Simulation summary

Formula	Method	Remark	Log10 of the doping limit per cm³
(Zn, Te)-codoped GaSb (10^19.65 and 10^17.55 cm⁻³, respectively) grown at 525 °C with anion share 1 under a hydrogen partial pressure of 10^−1 bar and post-annealed at 400 °C	VASP (PBEsol with hybrid band edges)	in holes, at the solubility limit	20.34